Simulation summary

1. HfZrGe2N4 (Pmm2): PBE (remark: doubtful) near-Fermi-level density of states (DOS, window half-width ≈ 0.2 eV) 0.264 states/eV per atom
2. intermetallic IrCu2In (R3m), pressure: 2.5 GPa: WC near-Fermi-level density of states (DOS, window half-width ≈ 0.2 eV) 0.493 states/eV per atom
3. magnesium yttrium germanide (MgY2Ge2) (P4/mbm), -1.5% isotropic strain within the (100) plane: PBEsol near-Fermi-level density of states (DOS, window half-width ≈ 0.2 eV) 0.297 states/eV per atom, total energy per atom referenced to zero strain 5.028 meV/atom, mean in-plane stress (negative in compression) -2.477 GPa
4. intermetallic Au2PdSn (Fm-3m), at the lattice parameters of Au2NiSn: r2SCAN near-Fermi-level density of states (DOS, window half-width ≈ 0.2 eV) 0.361 states/eV per atom, Fermi-surface average of vF 9.613 10⁵ m/s
5. L12-ordered Cu3Ag, -2% isotropic strain within the (001) plane: AM05 near-Fermi-level density of states (DOS, window half-width ≈ 0.2 eV) 0.270 states/eV per atom, total energy per atom referenced to zero strain 5.006 meV/atom, mean in-plane stress (negative in compression) -2.990 GPa
6. intermetallic MnCo2Pd5 (Pm): PBEsol near-Fermi-level density of states (DOS, window half-width ≈ 0.2 eV) 0.992 states/eV per atom, spin polarization near EF -56.01 %, largest single-site spin moment (m_max) 3.628 μB
7. CPb3 (P-4m2): rSCAN near-Fermi-level density of states (DOS, window half-width ≈ 0.2 eV) 0.484 states/eV per atom, Fermi-surface average of vF 6.955 10⁵ m/s
8. La2FeAlO6 (P4/mmm), at 20 GPa: PBE near-Fermi-level density of states (DOS, window half-width ≈ 0.2 eV) 0.236 states/eV per atom, spin polarization near EF -58.80 %
9. ordered Sn0.125Si0.875 (P3m1), +1.2% uniaxial deformation along [0001]: SCAN near-Fermi-level density of states (DOS, window half-width ≈ 0.2 eV) 0.081 states/eV per atom
10. zirconium tantalum telluride (ZrTaTe4) (P-3m1), +1.5% uniaxial deformation along [11-20]: r2SCAN+rVV10 near-Fermi-level density of states (DOS, window half-width ≈ 0.2 eV) 0.525 states/eV per atom
11. strontium cadmium oxide (SrCd2O3) (Cmmm): PBEsol (remark: doubtful) near-Fermi-level density of states (DOS, window half-width ≈ 0.2 eV) 0.061 states/eV per atom
12. tantalum sulfide (TaS2), 2D slab, at the lattice parameters of HfS2: PBE near-Fermi-level density of states (DOS, window half-width ≈ 0.2 eV) 0.744 states/eV per atom